Computed values

At the r²SCAN on HSE06 geometries level, an As–As defect pair (As$_{N}$–As$_{N}$) in Ga1 N1 (charge +1, spin 1/2, about Cs symmetry, nucleus: Ga with 3 N at 1.92 Å and 1 As at 2.34 Å, 2.34 Å from the atom with the most spin, mean of 2 alike) (remark: the isotropic part lacks core polarization; in a test radical the isotropic part was over 25% off the all-electron value) shows a ⁶⁹Ga isotropic hyperfine coupling of 101 MHz and an axial hyperfine coupling constant b of ⁶⁹Ga (with A∥ = a + 2b) of 25.9 MHz.